Q: What does r2SCAN+rVV10 give for AlN in the flat-layer P6_3/mmc-type hexagonal structure (planarity imposed), cation sites 12.5% occupied by Si and 4.17% vacant for charge neutrality (cell and ions relaxed to zero stress, single Al40Si6N48 SQS cell) (remark: not checked against measurements)?
A: The lattice constant a is 3.261 Å and the lattice constant c is 4.134 Å.

Task: estimate the DFT-PBEsol result for CsCl-type SrCd.
Answer: lattice constant a 3.978 Å
When it is measured, a = 4.003 Å (cubic).

Task: estimate the DFT-HSE06 result for polar Pca2₁ HfO2 with cation-site fractions of 12.5% Y and 12.5% Nb (cell and ions relaxed to zero stress, single Hf24Y4Nb4O64 SQS cell) (remark: not checked against measurements).
Answer: lattice constant a 5.268 Å, lattice constant b 5.053 Å and lattice constant c 5.085 Å

Q: What does DFT-HSE06 give for wurtzite GaN containing 4.17 at.% ytterbium relative to total cations (cell and ions relaxed to zero stress, single Ga46Yb2N48 SQS cell) (remark: not checked against measurements)?
A: The lattice constant a is 3.208 Å and the lattice constant c is 5.199 Å.

Task: estimate the DFT-r2SCAN result for half-Heusler MgPtSb.
Answer: lattice constant a 6.292 Å
In experiments on it, a = 6.263 Å (filled zincblende type).

Q: What does DFT (LDA) give for polar orthorhombic (Pca21) ZrO2 with Ba on 3.12% of the cation sites and compensating vacancies on 1.56% of the O sites ((111) film at +2% biaxial strain, one quasi-random Zr31BaO63 cell) (remark: not checked against measurements)?
A: The lattice constant a is 5.274 Å, the lattice constant b is 5.059 Å and the lattice constant c is 5.086 Å.

Q: What does DFT-r2SCAN give for half-Heusler MgCuSn?
A: The lattice constant a is 6.178 Å.
Experiment gives MgCuSn (F-43m) a = 6.22 Å.

Task: estimate the DFT-PBEsol result for TiO2 (anatase) ((112) film, +3% epitaxial strain, C2/c phase, ideal anatase axes, a ≤ b) (remark: not checked against measurements).
Answer: lattice constant a 3.784 Å, lattice constant b 3.784 Å, lattice constant c 9.732 Å, volume per formula unit 34.75 Å³ and largest deviation of a cell angle from 90° 3.0 degrees